| compound | symmetry | case | theory | result |
|---|---|---|---|---|
| AuGeS | Pmn2_1, no. 31 | for T = 300 K | r²SCAN | cubic forces at classical thermal displacements percent of harmonic 21; four phonon percent of heat carrying phonons scattering 9; tunnelling percent of conductivity 2 |
| Lu3CuO6 | P-1, no. 2 | for T = 300 K | r²SCAN | cubic forces at classical thermal displacements percent of harmonic 15; four phonon percent of heat carrying phonons scattering 8; tunnelling percent of conductivity 4 |
| RuSiP3O11 | R-3c | at 300 K | r²SCAN | cubic forces at classical thermal displacements percent of harmonic 13; four phonon percent of heat carrying phonons scattering 15; tunnelling percent of conductivity 12 |
| CaMgGe2O6 | C2/c, no. 15 | for T = 300 K | r²SCAN | cubic forces at classical thermal displacements percent of harmonic 16; four phonon percent of heat carrying phonons scattering 7; tunnelling percent of conductivity 9 |
| Li2MnSnS4 | Pna2_1, no. 33 | for T = 300 K | r²SCAN | cubic forces at classical thermal displacements percent of harmonic 22; four phonon percent of heat carrying phonons scattering 11 |
| AgSbO3 | C2/m, no. 12 | for T = 600 K | r²SCAN | cubic forces at classical thermal displacements percent of harmonic 21; four phonon percent of heat carrying phonons scattering 25; tunnelling percent of conductivity 25 |
| inverse spinel NiIn2S4 | Imma, no. 74 | for T = 600 K | r²SCAN | cubic forces at classical thermal displacements percent of harmonic 27; four phonon percent of heat carrying phonons scattering 12; tunnelling percent of conductivity 7 |
| BaSrMnO4 | I4mm, no. 107 | for T = 300 K | r²SCAN+U | cubic forces at classical thermal displacements percent of harmonic 14; four phonon percent of heat carrying phonons scattering 5; tunnelling percent of conductivity 4 |